orthorhombic ordered W₀.₅Mo₀.₅S₁.₅Te₀.₅ [Imm2], -0.75% biaxial strain in the (010) plane / PBE+D3(BJ) / E(ε) − E(0): 1.801 meV atom⁻¹ / average in-plane normal stress (+ tensile, − compressive): -1.883 GPa
orthorhombic AgCuAl₂ [Pmm2], +4.5% uniaxial strain along [001] / EAM (force field) (remark: doubtful: it relaxed to a cell whose proportions differ from the given one's by over 8%) / E(ε) − E(0): 10.12 meV atom⁻¹ / uniaxial normal stress (compression negative): 4.301 GPa
cryolite-type sodium hexafluoroscandate, +2% biaxial strain in the (001) plane, other dimensions held / PET-OMat-S (machine-learned potential) / E(ε) − E(0): 3.364 meV atom⁻¹ / average in-plane normal stress (+ tensile, − compressive): 1.853 GPa
BiNbSe4, sheet, -1.5% uniaxial strain in its plane, at right angles to a shortest lattice vector / DFT-PBE / E(ε) − E(0): 1.916 meV atom⁻¹ / in-plane uniaxial stress (+ tensile, − compressive): -0.924 N/m
orthorhombic W₂MoSi₆ [C222], +1% biaxial strain in the (001) plane / RPBE / E(ε) − E(0): 3.286 meV atom⁻¹ / average in-plane normal stress (+ tensile, − compressive): 3.811 GPa
W2SSe3, sheet, +1.6% uniaxial strain in its plane, at right angles to a shortest lattice vector, other dimensions held / PET-MAD-S 1.6+D3(BJ) (machine-learned potential) / E(ε) − E(0): 2.940 meV atom⁻¹ / in-plane uniaxial stress (+ tensile, − compressive): 1.891 N/m
CuAu-ordered InGaSb2 [P-4m2], +2% biaxial strain in the (001) plane, other dimensions held / DFT-PBEsol / E(ε) − E(0): 7.485 meV atom⁻¹ / average in-plane normal stress (+ tensile, − compressive): 1.880 GPa
Pt3S2Se4 [P-3m1], -0.75% uniaxial strain along [11-20] / PBE+D3(BJ) / E(ε) − E(0): 0.458 meV atom⁻¹ / uniaxial normal stress (compression negative): -1.052 GPa
monoclinic ordered Cd₀.₅Zn₀.₅O [Cm], -4.5% biaxial strain in the (001) plane / MACE-MPA-0 (machine-learned potential) / E(ε) − E(0): 22.70 meV atom⁻¹ / average in-plane normal stress (+ tensile, − compressive): -5.730 GPa
Ge3Si5 [P3m1], +5.4% shear strain between [1-100] and [11-20] / DFT-PBE / E(ε) − E(0): 11.32 meV atom⁻¹ / τ_shear: 3.052 GPa
hexagonal MoAl₅ [P6₃22], +1% uniaxial strain along [0001] / EAM (force field) / E(ε) − E(0): 0.393 meV atom⁻¹ / uniaxial normal stress (compression negative): 0.725 GPa
hexagonal KCaCO₃F [P-6m2], +2% biaxial strain in the (0001) plane, other dimensions held / PET-MAD-S 1.6 (machine-learned potential) / E(ε) − E(0): 4.883 meV atom⁻¹ / average in-plane normal stress (+ tensile, − compressive): 2.602 GPa